{"compound": "lanthanum bismuth sulfide (La₃Bi₂S)", "space_group": "Immm", "method": "SG4", "volume [Å³ per atom]": 31.4}